First-principles data

Formula; Space group; Theory; Absorption of a small sphere in water (400 to 700 nm) [μm²/μm³]; Absorption of a small sphere in water (700 to 1350 nm) [μm²/μm³]
tetragonal Al4Ca2GePt3; P-4m2; DFT (r2SCAN); 24; 4.6
orthorhombic AlB4Y; Cmmm; DFT (r2SCAN); 17; 5.9